First-principles data

formula; symmetry; case; method; result
GaAlBAs₃; No. 156; at 10 GPa; r²SCAN+D3(BJ); calculated band gap 0.84 eV
VCoSi; No. 186; -; DFT (PBEsol); density of states within about 0.2 eV of the Fermi level 0.358 states/eV per atom
GaAl2BSb4; Amm2; -; r2SCAN meta-GGA; "lowest optical phonon at the zone centre (negative if imaginary) 44.25 cm⁻¹; mean lattice thermal conductivity at 300 K 25.69 W/(m K); mean lattice thermal conductivity at 300 K with a single isotope of each element 26.49 W/(m K)"
IrAuCu2; R3m; -; PET-OMat-S (machine-learned potential); "elastic constant C44 45.70 GPa; Poisson's ratio (Hill average) 0.348; longitudinal speed of sound in a polycrystal 4.191 km/s; transverse speed of sound in a polycrystal 2.025 km/s; elastic Debye temperature 279.6 K"